DFT results

Formula  System  Functional  Remark  Result
TiO2 with a rutile-type crystal structure  (001)-oriented film under -3% biaxial strain, space group P42/mnm  DFT (LDA)  not checked against measurements  strain energy referenced to the fully relaxed, stress-free cell 70.9 meV per formula unit; average in-plane stress (tensile positive) -13.1 GPa
an isolated pair of neutral Tc and Ba atoms  lowest electronic state found, relative to the separate atoms  scalar-relativistic LDA  not checked against measurements  V(r = 0.35 Å) 8901.4 eV; V(r = 0.4 Å) 6139.6 eV; V(r = 0.45 Å) 4426.2 eV; V(r = 0.5 Å) 3277.9 eV; V(r = 0.6 Å) 1857.3 eV; V(r = 0.7 Å) 1070.3 eV